Simulation summary

formula, space group, case, experiment, theory, remark, result
RuIr3Co, -, "thin (001)-oriented layer, thickness ≈ 10 Å, indices referred to the ordered cell", -, GGA-PBEsol, -, electronic density of states near the Fermi level (within about 0.2 eV) 1.213 states/eV per atom; electron spin polarization in an energy window around EF -0.54 %; maximum local spin moment 1.341 μB
V2NbMoTe8, Pmm2, -, -, r2SCAN+rVV10, -, unit-cell parameter a 3.632 Å; unit-cell edge length b 13.75 Å; c-axis length 6.282 Å
SrMg2InGe, I4mm, "Pb substituting for Mg, 1 in 10", -, HSE, -, energy of substitution 0.95 eV
Mg2Sc3Ni2, -, "thin (110)-oriented layer, film thickness ~11 Å, plane indexed on the ordered lattice, Cd replacing the outermost Mg atoms", -, r²SCAN, -, net magnetization 0.11 Bohr magnetons per atom
ordered TaVSi2As0.5P1.5, I4mm, -, -, SevenNet-0 (machine-learned potential), -, vt (polycrystal) 2.338 km/s; θD from the mean sound velocity 322.3 K
Zr4Ti2NbN7, R-3m, "Sc_Zr (site 2 of 2), 25% Sc substitution", -, HSE, -, electronic density of states near the Fermi level (within about 0.4 eV) 0.282 states/eV per atom
SiO2 (silicon dioxide), C2/m, "S_O (site 2 of 8), on 1 of 24 sublattice sites", "undoped SiO2 (quartz, P3121): band gap 9.0 eV (approximate)", DD-RSH-CAM, -, calculated width of the largest electronic gap close to EF 9.164 eV; calculated occupied-unoccupied gap 9.164 eV
InAl2P2Sb, P3m1, "(11-20) face, 4.1-Å-thick slab", -, r2SCAN+SOC, -, electron affinity (EA) 3.63 eV
W6PCl17, Imm2, "neutral F interstitial, 24-atom cell", -, r2SCAN+rVV10, -, total spin magnetic moment of the cell 1 μB
NbVO4, Pmc2_1, -, -, r²SCAN, -, net magnetization 0.33 Bohr magnetons per atom
Fe4Co4PtNi, P4mm, "Cr_Fe (site 1 of 4), on 1 of 16 sublattice sites", -, GGA-PBEsol, -, electronic density of states near the Fermi level (within about 0.4 eV) 0.883 states/eV per atom; electron spin polarization in an energy window around EF -38.62 %; maximum local spin moment 2.828 μB
Cr2Rh5, -, "(001) film, about 10 Å thick ({11-23} on the underlying hexagonal axes), with Ir for the outermost Rh", -, N12, -, WF 4.37 eV
ordered W0.125Mo0.875, R-3m, "Nb_Mo (site 1 of 3), on 1 of 28 sublattice sites", -, SevenNet-0 (machine-learned potential), -, energy of substitution -0.65 eV
RbNiBr3 (rubidium nickel tribromide), P6_3/mmc, "(11-20) face, 10.9-Å-thick slab", -, PET-OMat-S (machine-learned potential), not the ground state, surface energy per unit area 0.12 J/m²
CdO (cadmium(II) oxide), P6_3/mmc, "(10-10) face, 10.0-Å-thick slab", "bulk CdO (Fm-3m): optical gap 2.1 eV (mostly optical data, may exceed electronic gap)", HSE, -, calculated energy gap 1.46 eV
ordered FrZn0.5Cd0.5Sb0.75As0.25, Imm2, -, -, r²SCAN, -, "polycrystalline shear modulus in the Voigt-Reuss-Hill approximation 13.72 GPa; VRH Young's modulus 34.63 GPa; ω_max(Γ) of the simulation cell 198.6 cm-1; energy relative to the composition-weighted average of Fr2ZnCdAs2 and Fr2ZnCdSb2 in their P-6m2 forms 22.59 meV atom⁻¹; Poisson's ratio (Hill) 0.262; speed of sound (longitudinal, polycrystalline) 2.663 km/s"